DFT results

Nd3GaO6 [Cmc21]
functional: HSE06
remark: 4f levels left out
calculated bandgap energy: 5.32 eV